DFT results

Calculations on AuO2Sc [P6_3/mmc] (+3% biaxial strain in the (0001) plane) with PET-OMat-S (machine-learned potential) yield an energy relative to the unstrained cell of 14.22 meV/atom and a mean in-plane stress, positive in tension of 5.166 GPa.
With PET-OMat-S (machine-learned potential), we obtain for Al2InN5Sc2 [Immm] (-1.5% uniaxial strain along [100]) an energy relative to the unstrained cell of 2.957 meV/atom and a uniaxial stress, positive in tension of -6.091 GPa.
Calculations on ordered Ge0.375Si0.625 [P3m1] (+3.6% shear strain between [1-100] and [11-20]) with PET-OMat-S (machine-learned potential) yield an energy relative to the unstrained cell of 4.493 meV/atom and a shear stress of 1.893 GPa.
With SevenNet-0 (machine-learned potential), we obtain for rubidium fluorosulfite (RbSO2F) [P2_1/m] (+1% biaxial strain in the (001) plane) an energy relative to the unstrained cell of 0.375 meV/atom and a mean in-plane stress, positive in tension of 0.286 GPa.
Calculations on IrO4Ru [Cmmm] (-2.25% biaxial strain in the (100) plane) with r²SCAN (remark: doubtful) yield an energy relative to the unstrained cell of 25.36 meV/atom.
Calculations on C4GeSnTa4 [P3m1] (+2.25% shear strain between [11-20] and [1-100]) with MACE-MPA-0 (machine-learned potential) yield an energy relative to the unstrained cell of 0.472 meV/atom and a shear stress of 0.428 GPa.
Calculations on alpha-lead dioxide (+2% biaxial strain in the (100) plane, other dimensions held) with GGA-PBEsol yield an energy relative to the unstrained cell of 6.549 meV/atom and a mean in-plane stress, positive in tension of 4.210 GPa.
Calculations on a sheet of ordered In0.5Ga0.5S (+1.5% uniaxial strain in its plane, at right angles to a shortest lattice vector) with MACE-MPA-0 (machine-learned potential) yield an energy relative to the unstrained cell of 1.165 meV/atom and a uniaxial stress, positive in tension of 0.786 N/m.